Calculated properties

- GdCo4B4 in P42/nmc: GGA-PBEsol fully quasi-harmonic average linear thermal expansivity at room temperature using the PBEsol functional 6.5 ppm/°C, proportion of the positive thermal expansion contribution cancelled by negative-Grüneisen phonons at room temperature in PBEsol 4 %
- ZrMo2C in No. 139: r²SCAN formation enthalpy -0.49 eV atom⁻¹